Calculations on Ag3ZnCu2Sc6 (space group #107) with hybrid DFT (HSE06) yield a formation energy from the elements of -0.30 eV atom⁻¹.

Calculations on Lu3PtAu2 (space group P4/mmm) with DFT (LDA) yield a DOS within ~0.2 eV of E_F of 0.529 states/eV per atom.

Calculations on T′-La438 with BEEF-vdW yield a DOS within ~0.4 eV of E_F of 0.276 states/eV per atom.

With LAK, we obtain for ZrHf2N2 (space group #160) (at p = 2.5 GPa) a DOS within ~0.2 eV of E_F of 0.264 states/eV per atom.